[DFT (r2SCAN)] Ga at the Σ9 (221)[1-10] symmetric tilt grain boundary in bcc Mo, substituting on the most open Mo site, one solute atom per 0.89 nm² (remark: this method missed its lab check): segregation energy relative to a substitutional site in bulk Mo (negative = favorable segregation) = -0.31 eV